First-principles data

r²SCAN gives RuSc$_{3}$Ge$_{3}$ in C2/m an electronic density of states at the Fermi level N(E$_{F}$) of 0.41 per eV per atom.